Relaxed structures from a DFT study of Cl on O's site next to Ga on Al's site in Al2O3 (R-3c)

They can include metastable forms and reference structures, such as a clean host or a free molecule. Learned potentials proposed many of the starting structures, and made any amorphous part.

A periodic cell (Al75ClGaO113, charge +1), relaxed in DD-r2SCAN (32.2% exact exchange):
190
Lattice="4.7188 10.8976 -4.2966 7.0782 -9.5354 -4.2966 -11.797 -1.3622 -4.2966" pbc="T T T"
O -0.726 -1.462 -11.82
O 1.63 0.11 -11.819
O -0.931 1.361 -11.819
Al -0.011 0.016 -10.982
Al -0.006 -2.674 -10.535
Al 2.344 1.338 -10.495
Al -2.366 1.357 -10.51
O -1.664 -5.347 -9.68
O -3.801 -4.09 -9.655
O 0.978 -3.978 -9.708
O -1.621 -2.845 -9.662
O 3.108 -2.821 -9.659
O -3.988 -1.256 -9.676
O 0.727 -1.233 -9.674
O 5.445 -1.246 -9.668
O -1.449 -0.003 -9.673
O 3.274 0 -9.669
O -3.996 1.246 -9.682
O 0.707 1.261 -9.66
O 5.427 1.266 -9.683
O -1.656 2.831 -9.662
O -3.817 4.084 -9.666
O -1.674 5.343 -9.659
O 3.008 2.829 -9.626
O 0.802 4.124 -9.59
Ga 0.095 -5.387 -9.026
Al -4.721 -5.453 -8.828
Al -2.354 -1.368 -8.838
Al 2.363 -1.355 -8.83
Al 7.078 -1.36 -8.827
Al -4.72 2.714 -8.848
Al -0.043 2.709 -8.793
Al 4.7 2.729 -8.826
Al -2.374 6.816 -8.821
Al -4.751 -8.181 -8.363
Al -4.705 -0.017 -8.376
Al 0.003 0.001 -8.361
Al 4.719 0.005 -8.352
Al 9.433 0.003 -8.359
Al -2.371 4.088 -8.351
Al -4.717 8.175 -8.363
Al -2.356 -4.091 -8.333
Al 2.401 -4.06 -8.343
Al 2.354 4.096 -8.274
O -0.91 -9.596 -7.553
O -5.425 1.461 -7.558
O -3.137 -8.304 -7.488
Cl -0.793 -6.847 -7.508
O -5.455 -6.7 -7.51
O -3.31 -5.449 -7.485
O 1.461 -5.423 -7.509
O -5.453 -4.189 -7.513
O -0.725 -4.184 -7.47
O 4.012 -4.192 -7.512
O -3.073 -2.619 -7.519
O 1.643 -2.605 -7.516
O 6.361 -2.612 -7.514
O -5.624 -1.384 -7.548
O -0.909 -1.356 -7.524
O 3.809 -1.357 -7.517
O 8.527 -1.36 -7.516
O -3.077 -0.119 -7.525
O 1.638 -0.105 -7.523
O 6.355 -0.108 -7.526
O -0.725 1.466 -7.514
O 3.991 1.479 -7.523
O 8.706 1.473 -7.531
O -3.271 2.717 -7.521
O 1.429 2.73 -7.496
O 6.156 2.729 -7.528
O -5.444 3.979 -7.509
O -0.747 3.971 -7.495
O 3.996 3.981 -7.507
O 8.704 3.975 -7.526
O -7.795 5.561 -7.51
O -3.082 5.559 -7.515
O 1.627 5.566 -7.49
O -5.63 6.826 -7.537
O -0.918 6.805 -7.512
O -3.083 8.055 -7.519
Al -7.063 1.352 -6.775
Al -7.096 -6.822 -6.681
Al 2.358 -6.812 -6.694
Al -4.706 -2.718 -6.688
Al 0.008 -2.686 -6.681
Al 4.728 -2.717 -6.68
Al 9.433 -2.722 -6.685
Al -2.351 1.348 -6.685
Al 2.355 1.362 -6.681
Al 7.075 1.364 -6.696
Al -0.012 5.446 -6.667
Al -4.703 5.469 -6.7
Al 4.722 5.458 -6.676
Al -2.355 9.51 -6.673
Al -2.662 -6.841 -6.517
Al 2.356 -9.543 -6.213
Al -4.802 -5.396 -6.193
Al 4.717 -5.446 -6.203
Al -7.076 -1.412 -6.248
Al -2.342 -1.368 -6.215
Al 2.367 -1.357 -6.207
Al 7.084 -1.364 -6.206
Al -9.441 2.696 -6.223
Al -4.677 2.712 -6.236
Al -0.003 2.727 -6.187
Al 4.721 2.725 -6.207
Al -2.35 6.81 -6.199
Al 2.353 6.814 -6.194
Al 7.077 6.818 -6.199
Al 0.028 -5.324 -6.088
O 3.065 -8.059 -5.387
O 0.897 -6.785 -5.364
O 5.625 -6.812 -5.371
O 3.078 -5.554 -5.37
O 7.81 -5.569 -5.359
O -8.718 -3.974 -5.368
O -4.006 -3.976 -5.36
O 5.445 -3.978 -5.365
O -6.162 -2.738 -5.375
O -1.436 -2.721 -5.361
O 3.281 -2.719 -5.369
O -8.709 -1.48 -5.384
O -3.968 -1.498 -5.379
O 0.728 -1.456 -5.372
O 5.446 -1.475 -5.377
O -6.267 0.019 -5.449
O -1.628 0.106 -5.374
O 3.084 0.114 -5.379
O -8.492 1.297 -5.411
O -3.783 1.35 -5.384
O 0.916 1.365 -5.366
O 5.636 1.358 -5.387
O -6.309 2.525 -5.424
O -1.636 2.612 -5.363
O 3.084 2.619 -5.37
O -4.002 4.199 -5.367
O 0.72 4.199 -5.361
O 5.44 4.2 -5.372
O -1.446 5.449 -5.361
O 3.274 5.454 -5.367
O 0.719 6.703 -5.36
O 5.441 6.704 -5.368
O 3.082 8.286 -5.368
O 0.911 9.536 -5.374
O -1.669 -5.56 -5.333
O 0.754 -3.92 -5.333
Al 4.724 -0.002 -4.559
Al 4.702 -8.176 -4.542
Al -2.37 -4.071 -4.516
Al 2.387 -4.074 -4.512
Al -9.458 -0.022 -4.545
Al -4.626 -0.042 -4.549
Al 0.005 0.005 -4.534
Al -2.357 4.085 -4.531
Al 2.357 4.092 -4.539
Al 4.722 8.181 -4.545
Al -6.954 1.069 -4.226
Al 2.352 -6.805 -4.061
Al -4.725 -2.741 -4.056
Al 4.72 -2.723 -4.063
Al -2.344 1.369 -4.059
Al 2.359 1.358 -4.065
Al 4.723 5.459 -4.067
Al 0.005 -2.708 -4.041
Al 0.001 5.451 -4.05
O -5.421 1.221 -3.259
O 1.635 -5.331 -3.221
O -0.913 -4.082 -3.218
O 3.806 -4.084 -3.219
O -3.085 -2.835 -3.218
O 1.641 -2.827 -3.21
O -5.436 -1.259 -3.23
O 3.992 -1.257 -3.232
O -0.721 -1.246 -3.218
O -3.255 -0.007 -3.231
O 1.447 0.004 -3.224
O 4.007 1.238 -3.25
O -0.719 1.255 -3.222
O -3.083 2.835 -3.225
O 1.641 2.832 -3.22
O -0.911 4.085 -3.216
O 3.81 4.091 -3.227
O 1.638 5.334 -3.22
Al -2.356 -1.365 -2.383
Al 2.354 -1.358 -2.387
Al -0.002 2.724 -2.388
Al -0.006 0.001 -1.914
O 0.911 -1.353 -1.078
O -1.642 -0.108 -1.078
O 0.715 1.472 -1.074

A periodic cell (Al75ClGaO113, charge -1), relaxed in DD-r2SCAN (32.2% exact exchange):
190
Lattice="4.7188 10.8976 -4.2966 7.0782 -9.5354 -4.2966 -11.797 -1.3622 -4.2966" pbc="T T T"
O -0.718 -1.448 -11.817
O 1.632 0.125 -11.819
O -0.923 1.375 -11.796
Al -0.002 0.008 -10.979
Al 0.007 -2.712 -10.503
Al -2.364 1.364 -10.488
Al 2.36 1.366 -10.506
O 0.915 -4.082 -9.657
O -1.626 -2.807 -9.655
O 3.052 -2.825 -9.681
O -3.967 -1.26 -9.673
O 0.718 -1.242 -9.669
O 5.448 -1.237 -9.682
O -1.446 0.008 -9.661
O 3.271 -0.01 -9.696
O -3.992 1.255 -9.658
O 0.721 1.258 -9.665
O 5.448 1.252 -9.696
O -1.639 2.831 -9.674
O 3.076 2.839 -9.664
O -3.793 4.076 -9.665
O 0.915 4.095 -9.656
O -1.642 5.345 -9.669
O -1.612 -5.276 -9.601
O -3.8 -4.05 -9.614
Al 2.357 -1.36 -8.85
Al -4.708 -5.442 -8.824
Al 0.019 -5.441 -8.805
Al -2.351 -1.356 -8.825
Al 7.084 -1.371 -8.832
Al -4.738 2.73 -8.821
Al -0.01 2.738 -8.832
Al 4.715 2.708 -8.843
Al -2.353 6.816 -8.828
Al 2.355 -4.09 -8.365
Al -4.707 0.001 -8.359
Al -0.003 0.002 -8.359
Al 4.737 -0.03 -8.389
Al 9.452 0.013 -8.363
Al -2.38 4.089 -8.359
Al -4.722 8.188 -8.357
Al -4.711 -8.159 -8.295
Al -2.356 -4.074 -8.333
Al 2.364 4.1 -8.316
O 3.814 -1.4 -7.557
O 4.019 1.432 -7.621
O -0.756 3.972 -7.563
O -0.919 -9.525 -7.525
O -3.08 -8.277 -7.499
O -5.443 -6.699 -7.493
O -0.725 -6.694 -7.499
O -3.27 -5.445 -7.499
O 1.443 -5.443 -7.504
O -5.438 -4.204 -7.506
O -0.723 -4.19 -7.494
O 3.969 -4.193 -7.506
O -3.073 -2.607 -7.501
O 1.622 -2.629 -7.525
O 6.366 -2.614 -7.515
O -5.601 -1.382 -7.527
O -0.912 -1.354 -7.518
O 8.533 -1.336 -7.519
O -3.082 -0.111 -7.519
O 1.648 -0.14 -7.548
O 6.363 -0.122 -7.527
O -5.443 1.462 -7.516
O -0.741 1.466 -7.521
O 8.72 1.474 -7.515
O -3.285 2.723 -7.516
O 1.434 2.705 -7.53
O 6.178 2.704 -7.517
O -5.436 3.98 -7.51
O 4.03 3.98 -7.52
O 8.697 3.971 -7.504
O -7.777 5.606 -7.478
O -3.1 5.572 -7.537
O 1.618 5.583 -7.502
O -5.623 6.837 -7.506
O -0.926 6.823 -7.523
O -3.085 8.08 -7.526
O -7.899 2.782 -7.373
Al 2.393 1.318 -6.777
Al -7.076 -6.823 -6.672
Al -2.357 -6.803 -6.657
Al 2.342 -6.82 -6.678
Al -4.711 -2.732 -6.676
Al -0.016 -2.724 -6.68
Al 4.736 -2.73 -6.693
Al 9.445 -2.67 -6.668
Al 7.097 1.339 -6.682
Al -7.086 1.358 -6.683
Al -2.383 1.361 -6.682
Al -0.075 5.447 -6.658
Al -4.725 5.454 -6.69
Al 4.75 5.518 -6.656
Al -2.359 9.552 -6.698
Al 2.356 -9.535 -6.212
Al -4.72 -5.446 -6.195
Al -0.003 -5.446 -6.191
Al 4.652 -5.41 -6.203
Al 2.356 -1.463 -6.236
Al -7.076 -1.373 -6.211
Al -2.367 -1.36 -6.206
Al 7.097 -1.371 -6.21
Al -4.732 2.73 -6.199
Al -0.043 2.689 -6.212
Al 4.77 2.684 -6.219
Al -9.364 2.876 -6.199
Al -2.397 6.843 -6.211
Al 7.128 6.822 -6.2
Al 2.357 6.896 -6.212
O 3.069 -8.067 -5.362
O 0.908 -6.818 -5.368
O -1.638 -5.557 -5.355
O 3.056 -5.567 -5.358
O -8.69 -3.954 -5.375
O -3.992 -3.971 -5.362
O 0.725 -3.978 -5.37
O 5.445 -3.984 -5.357
O 3.286 -2.785 -5.381
O -6.157 -2.721 -5.367
O -1.454 -2.715 -5.379
O -8.724 -1.458 -5.376
O -3.999 -1.469 -5.368
O 0.713 -1.492 -5.385
O 5.472 -1.51 -5.376
O 3.145 -0.149 -5.37
O -6.366 0.106 -5.374
O -1.651 0.104 -5.369
O 0.925 1.279 -5.433
O 5.701 1.315 -5.385
O -8.536 1.385 -5.358
O -3.828 1.351 -5.374
O 3.285 2.15 -5.442
O -1.684 2.585 -5.369
O -4.001 4.2 -5.366
O 0.34 4.209 -5.371
O 5.427 4.195 -5.362
O -1.555 5.53 -5.357
O 3.481 5.843 -5.358
O 0.728 6.702 -5.363
O 5.577 6.759 -5.351
O 3.09 8.367 -5.381
O 0.908 9.544 -5.372
O 5.549 -6.781 -5.31
O 7.785 -5.567 -5.336
O -6.329 2.611 -5.314
Ga 2.423 4.127 -5.287
Al 4.689 -8.175 -4.504
Al -2.351 -4.078 -4.529
Al 2.349 -4.098 -4.522
Al 4.798 -0.054 -4.548
Al -9.448 0.02 -4.541
Al -4.737 -0.003 -4.537
Al -0.017 -0.013 -4.546
Al -2.352 4.11 -4.544
Al 4.733 8.159 -4.542
Al 2.505 1.064 -4.231
Al 2.345 -6.816 -4.05
Al 4.724 -2.751 -4.059
Al -4.719 -2.722 -4.058
Al 0.011 -2.714 -4.071
Al -7.085 1.376 -4.059
Al -2.392 1.367 -4.067
Al 0.047 5.428 -4.012
Al 4.684 5.448 -4.013
O -0.903 -4.052 -3.271
Cl 1.586 2.772 -3.323
O 1.646 -5.337 -3.219
O 3.814 -4.102 -3.214
O -3.083 -2.807 -3.22
O 1.654 -2.833 -3.239
O -5.445 -1.251 -3.234
O 4.024 -1.289 -3.203
O -0.725 -1.242 -3.23
O 1.449 -0.052 -3.245
O -3.288 0.007 -3.224
O -5.45 1.246 -3.217
O -0.771 1.243 -3.201
O 4.034 1.184 -3.223
O -3.108 2.833 -3.214
O -0.978 4.096 -3.17
O 1.592 5.428 -3.082
Al 2.372 -1.382 -2.381
Al -2.361 -1.327 -2.385
Al -0.234 2.711 -2.24
Al -0.002 -0.01 -1.909
O 0.919 -1.356 -1.076
O -1.646 -0.074 -1.074
O 0.667 1.467 -1.036

A periodic cell (Al75ClGaO113, charge +2, net moment 1 μB), relaxed in r2SCAN:
190
Lattice="4.7594 10.9914 -4.332 7.1392 -9.6175 -4.332 -11.8986 -1.3739 -4.332" pbc="T T T"
O -0.735 -1.476 -11.915
O 1.643 0.112 -11.916
O -0.941 1.373 -11.92
Al -0.011 0.02 -11.078
Al -0.012 -2.688 -10.619
Al -2.386 1.372 -10.6
Al 2.365 1.352 -10.58
O 0.965 -4.003 -9.764
O -4.021 -1.267 -9.761
O -1.46 0.001 -9.756
O -4.029 1.256 -9.769
O 5.474 1.277 -9.761
O -1.665 -5.38 -9.742
O -3.833 -4.129 -9.737
O -1.633 -2.871 -9.726
O 3.123 -2.847 -9.739
O 5.489 -1.257 -9.745
O 0.732 -1.242 -9.75
O 3.302 0.003 -9.747
O 0.714 1.275 -9.74
O -1.67 2.857 -9.745
O 3.041 2.86 -9.716
O -3.851 4.119 -9.743
O 0.813 4.16 -9.672
O -1.69 5.389 -9.738
Ga 0.138 -5.514 -9.231
Al -4.772 -5.506 -8.903
Al -2.375 -1.369 -8.926
Al 2.384 -1.358 -8.907
Al 7.136 -1.371 -8.904
Al -4.759 2.732 -8.934
Al -0.044 2.736 -8.87
Al 4.74 2.748 -8.898
Al -2.395 6.874 -8.893
Al -4.748 -0.019 -8.452
Al -4.793 -8.251 -8.431
Al -2.416 -4.114 -8.418
Al 2.416 -4.085 -8.411
Al 0.007 0.012 -8.432
Al 4.761 0.007 -8.417
Al 9.513 0.005 -8.427
Al -2.389 4.125 -8.421
Al -4.757 8.246 -8.423
Al 2.374 4.122 -8.338
O -0.923 -9.671 -7.606
O -3.163 -8.374 -7.554
Cl -0.796 -6.852 -7.586
O -5.501 -6.757 -7.574
O 1.419 -5.434 -7.582
O -5.499 -4.227 -7.576
O 4.038 -4.228 -7.575
O -3.111 -2.63 -7.588
O 1.664 -2.62 -7.576
O 6.417 -2.636 -7.575
O -5.674 -1.393 -7.609
O -0.914 -1.357 -7.58
O 3.844 -1.368 -7.577
O 8.601 -1.371 -7.578
O -3.103 -0.115 -7.595
O 1.653 -0.105 -7.581
O 6.411 -0.11 -7.59
O -5.467 1.469 -7.631
O -0.729 1.482 -7.577
O 4.023 1.492 -7.585
O 8.782 1.487 -7.6
O -3.295 2.74 -7.587
O 1.442 2.753 -7.557
O 6.208 2.753 -7.592
O -5.497 4.014 -7.559
O -0.753 4.006 -7.556
O 4.031 4.015 -7.568
O 8.779 4.012 -7.592
O -7.862 5.607 -7.565
O -3.109 5.606 -7.575
O -5.683 6.883 -7.593
O -0.926 6.865 -7.572
O -3.11 8.125 -7.577
O -3.335 -5.491 -7.548
O 1.641 5.61 -7.545
O -0.818 -4.124 -7.371
Al 9.512 -2.741 -6.754
Al -7.119 1.347 -6.842
Al 7.136 1.377 -6.76
Al -4.741 5.519 -6.761
Al -7.156 -6.882 -6.739
Al 2.365 -6.868 -6.749
Al -4.758 -2.742 -6.745
Al 4.771 -2.743 -6.737
Al 0.062 -2.636 -6.712
Al -2.363 1.363 -6.746
Al 2.375 1.378 -6.737
Al -0.018 5.493 -6.721
Al 4.766 5.499 -6.729
Al -2.377 9.593 -6.727
Al -2.684 -6.906 -6.579
Al 2.373 -9.623 -6.26
Al 4.753 -5.493 -6.255
Al -7.14 -1.426 -6.294
Al -2.389 -1.359 -6.295
Al 2.413 -1.355 -6.251
Al 7.141 -1.374 -6.258
Al -9.527 2.712 -6.271
Al -4.694 2.723 -6.305
Al 4.761 2.745 -6.255
Al -4.846 -5.444 -6.242
Al -0.002 2.753 -6.235
Al -2.372 6.871 -6.247
Al 2.375 6.868 -6.228
Al 7.141 6.876 -6.24
Al 0.022 -5.371 -6.085
O -6.328 0.014 -5.488
O -6.334 2.5 -5.488
O 3.087 -8.125 -5.433
O 5.67 -6.871 -5.42
O 0.902 -6.842 -5.408
O -1.685 -5.608 -5.36
O 3.092 -5.598 -5.426
O 7.876 -5.614 -5.404
O -8.794 -4.006 -5.405
O -4.044 -4.012 -5.403
O 5.487 -4.013 -5.412
O 0.764 -3.94 -5.359
O -6.216 -2.763 -5.418
O -1.476 -2.764 -5.42
O 3.31 -2.74 -5.41
O -8.788 -1.49 -5.424
O -4.006 -1.51 -5.427
O 0.742 -1.466 -5.406
O 5.493 -1.489 -5.421
O -1.641 0.097 -5.424
O 3.113 0.12 -5.418
O -8.563 1.316 -5.446
O -3.81 1.354 -5.433
O 0.923 1.378 -5.408
O 5.685 1.368 -5.433
O -1.653 2.631 -5.407
O 3.111 2.642 -5.41
O -4.053 4.232 -5.409
O 0.724 4.237 -5.401
O 5.486 4.236 -5.415
O -1.463 5.496 -5.404
O 3.303 5.499 -5.405
O 0.725 6.762 -5.404
O 5.486 6.761 -5.41
O 3.108 8.356 -5.412
O 0.919 9.616 -5.423
Al 4.74 -8.247 -4.586
Al -9.544 -0.021 -4.582
Al -4.672 -0.042 -4.589
Al 0.001 0.011 -4.572
Al 4.768 -0.002 -4.595
Al -2.383 4.121 -4.572
Al 2.376 4.124 -4.577
Al 4.762 8.252 -4.583
Al -2.418 -4.135 -4.529
Al 2.421 -4.109 -4.543
Al -7.026 1.073 -4.248
Al 2.373 -6.866 -4.088
Al -4.776 -2.761 -4.089
Al 4.762 -2.743 -4.093
Al -2.373 1.382 -4.09
Al 2.377 1.369 -4.095
Al -0.002 5.495 -4.078
Al 4.764 5.504 -4.101
Al 0.035 -2.746 -4.036
O -3.11 -2.858 -3.253
O -5.485 -1.267 -3.256
O -0.738 -1.275 -3.265
O 4.027 -1.268 -3.254
O -3.289 -0.006 -3.259
O -5.477 1.241 -3.285
O 4.038 1.245 -3.274
O -3.127 2.864 -3.257
O 1.649 -5.376 -3.248
O -0.921 -4.119 -3.243
O 3.841 -4.121 -3.246
O 1.667 -2.851 -3.223
O 1.453 0.001 -3.248
O -0.732 1.259 -3.25
O 1.654 2.856 -3.244
O -0.926 4.118 -3.244
O 3.847 4.128 -3.24
O 1.655 5.379 -3.24
Al -2.381 -1.375 -2.403
Al 2.379 -1.365 -2.4
Al -0.008 2.746 -2.411
Al -0.004 0.006 -1.923
O 0.914 -1.366 -1.087
O -1.656 -0.112 -1.093
O 0.719 1.488 -1.084

A periodic cell (Al75ClGaO113, charge +1), relaxed in r2SCAN:
190
Lattice="4.7594 10.9914 -4.332 7.1392 -9.6175 -4.332 -11.8986 -1.3739 -4.332" pbc="T T T"
O -0.732 -1.475 -11.917
O 1.644 0.112 -11.916
O -0.94 1.373 -11.916
Al -0.011 0.016 -11.075
Al -0.007 -2.697 -10.62
Al 2.364 1.35 -10.58
Al -2.387 1.369 -10.595
O -1.683 -5.392 -9.76
O 0.988 -4.01 -9.788
O -4.022 -1.267 -9.755
O 0.733 -1.244 -9.753
O -1.461 -0.003 -9.753
O -4.03 1.257 -9.762
O 5.474 1.276 -9.762
O -3.834 -4.125 -9.734
O -1.635 -2.87 -9.741
O 3.134 -2.846 -9.739
O 5.492 -1.257 -9.747
O 3.302 0 -9.748
O 0.713 1.272 -9.74
O -1.67 2.856 -9.742
O 3.036 2.853 -9.706
O -3.85 4.119 -9.746
O 0.811 4.158 -9.671
O -1.688 5.389 -9.738
Ga 0.095 -5.435 -9.105
Al -4.762 -5.5 -8.903
Al -2.375 -1.379 -8.912
Al 2.383 -1.367 -8.905
Al 7.139 -1.372 -8.902
Al -4.76 2.737 -8.923
Al -0.043 2.732 -8.868
Al 4.741 2.752 -8.9
Al -2.394 6.875 -8.895
Al -4.791 -8.251 -8.43
Al -2.376 -4.126 -8.399
Al 2.421 -4.095 -8.408
Al -4.746 -0.017 -8.443
Al 0.003 0.001 -8.428
Al 4.76 0.005 -8.418
Al 9.514 0.003 -8.426
Al -2.391 4.123 -8.418
Al -4.758 8.246 -8.429
Al 2.376 4.132 -8.341
O -0.918 -9.678 -7.615
Cl -0.798 -6.902 -7.571
O -5.503 -6.758 -7.572
O 1.475 -5.469 -7.568
O -5.499 -4.225 -7.574
O 4.047 -4.229 -7.574
O -3.1 -2.642 -7.581
O 1.658 -2.628 -7.578
O 6.416 -2.634 -7.576
O -5.672 -1.395 -7.609
O -0.917 -1.367 -7.586
O 3.842 -1.368 -7.579
O 8.6 -1.372 -7.578
O -3.104 -0.12 -7.587
O 1.652 -0.106 -7.585
O 6.41 -0.109 -7.588
O -5.472 1.473 -7.621
O -0.731 1.479 -7.576
O 4.025 1.492 -7.585
O 8.781 1.486 -7.593
O -3.299 2.74 -7.583
O 1.442 2.754 -7.558
O 6.21 2.752 -7.59
O -5.491 4.013 -7.571
O -0.753 4.005 -7.557
O 4.031 4.015 -7.568
O 8.779 4.009 -7.588
O -7.863 5.609 -7.572
O -3.109 5.607 -7.578
O 1.641 5.614 -7.552
O -5.679 6.884 -7.599
O -0.926 6.864 -7.574
O -3.109 8.124 -7.581
O -3.164 -8.375 -7.55
O -3.338 -5.496 -7.547
O -0.733 -4.218 -7.529
Al 2.379 -6.871 -6.751
Al -7.124 1.364 -6.833
Al 7.136 1.376 -6.754
Al -4.743 5.516 -6.758
Al -7.157 -6.881 -6.738
Al -4.747 -2.741 -6.745
Al 0.008 -2.708 -6.737
Al 4.769 -2.74 -6.737
Al 9.513 -2.745 -6.743
Al -2.371 1.36 -6.742
Al 2.376 1.374 -6.739
Al -0.012 5.493 -6.724
Al 4.763 5.505 -6.733
Al -2.376 9.592 -6.73
Al -2.682 -6.9 -6.574
Al 2.376 -9.625 -6.262
Al 4.758 -5.493 -6.252
Al -7.137 -1.424 -6.297
Al -2.362 -1.38 -6.263
Al 2.388 -1.368 -6.255
Al 7.145 -1.376 -6.254
Al -9.523 2.718 -6.272
Al -4.716 2.736 -6.285
Al 4.762 2.748 -6.256
Al -4.843 -5.442 -6.243
Al -0.003 2.751 -6.236
Al -2.37 6.869 -6.248
Al 2.373 6.872 -6.243
Al 7.138 6.876 -6.248
Al 0.028 -5.371 -6.138
O -6.322 0.019 -5.492
O -8.566 1.309 -5.455
O -6.361 2.544 -5.469
O 3.092 -8.129 -5.431
O 5.674 -6.871 -5.415
O 0.905 -6.844 -5.408
O -1.683 -5.607 -5.376
O 3.104 -5.602 -5.414
O 7.876 -5.617 -5.404
O -8.793 -4.008 -5.412
O -4.04 -4.01 -5.404
O 0.76 -3.954 -5.376
O 5.492 -4.012 -5.409
O -6.215 -2.762 -5.418
O -1.448 -2.744 -5.405
O 3.309 -2.743 -5.413
O -8.785 -1.493 -5.428
O -4.003 -1.511 -5.424
O 0.735 -1.469 -5.416
O 5.493 -1.488 -5.422
O -1.641 0.107 -5.418
O 3.111 0.115 -5.423
O -3.815 1.361 -5.429
O 0.924 1.377 -5.41
O 5.685 1.37 -5.431
O -1.65 2.634 -5.407
O 3.111 2.641 -5.414
O -4.036 4.235 -5.411
O 0.726 4.235 -5.405
O 5.487 4.236 -5.416
O -1.458 5.496 -5.405
O 3.303 5.501 -5.411
O 0.725 6.761 -5.405
O 5.487 6.762 -5.412
O 3.108 8.357 -5.412
O 0.919 9.618 -5.419
Al 4.742 -8.247 -4.581
Al -2.39 -4.106 -4.555
Al 2.408 -4.109 -4.551
Al -9.539 -0.023 -4.584
Al -4.666 -0.042 -4.588
Al 0.005 0.005 -4.574
Al 4.765 -0.002 -4.598
Al -2.377 4.12 -4.571
Al 2.377 4.127 -4.579
Al 4.763 8.252 -4.585
Al -7.015 1.08 -4.258
Al 2.372 -6.863 -4.092
Al -4.766 -2.764 -4.087
Al 0.005 -2.731 -4.072
Al 4.761 -2.746 -4.095
Al -2.364 1.381 -4.091
Al 2.379 1.37 -4.097
Al 0 5.498 -4.081
Al 4.764 5.506 -4.098
O -5.482 -1.271 -3.256
O 4.027 -1.268 -3.258
O -3.283 -0.007 -3.258
O 1.46 0.004 -3.25
O -5.468 1.232 -3.285
O 4.042 1.249 -3.276
O -3.109 2.859 -3.251
O 3.842 4.127 -3.254
O 1.649 -5.377 -3.247
O -0.921 -4.117 -3.244
O 3.839 -4.12 -3.246
O -3.112 -2.86 -3.244
O 1.655 -2.852 -3.236
O -0.727 -1.257 -3.244
O -0.725 1.265 -3.249
O 1.655 2.856 -3.247
O -0.919 4.121 -3.242
O 1.652 5.38 -3.247
Al -2.376 -1.377 -2.405
Al 2.374 -1.37 -2.409
Al -0.003 2.747 -2.41
Al -0.006 0.001 -1.927
O 0.919 -1.365 -1.087
O -1.657 -0.109 -1.087
O 0.721 1.484 -1.083
